crystal	case	method	min. C-Ru interatomic distance, d_min [angstrom]	min. C-Al interatomic distance, d_min [angstrom]	Bader charge of the C solute [e]	GB expansion along the plane normal, referenced to the clean GB [angstrom]
interstitial C at the Σ7 (321)[-111] symmetric tilt grain boundary in CsCl-type RuAl	solute coverage of 3.0 nm⁻²	r²SCAN	1.97	2.06	-1.44	0.22